First-principles data

ordered W0.8Mo0.2Si2 (space group Fmmm, orthorhombic)
functional: DFT-r2SCAN
average DOS within approximately ±0.4 eV of the Fermi level: 0.098 states/eV per atom

La2GaAl2As (space group Imm2), neutral As-on-Ga antisite, 30-atom cell
functional: DFT-PBE
average DOS within approximately ±0.4 eV of the Fermi level: 0.339 states/eV per atom